r²SCAN+U run on Cu2NiSiO5 (C2/m, #12) finished: theoretical density = 4.69 g cm⁻³, energy relative to the most stable decomposition products = 78 meV/atom